Simulation summary

LiScS2 (P-6m2) was studied in DFT (PBEsol), where its hole mass (harmonic mean over directions) equals 0.719 m_e.
Within DFT (PBEsol), InGaP2 (Pmc21) (1 + 1 superlattice) is found to have a hole mass (harmonic mean over directions) of 0.151 m_e.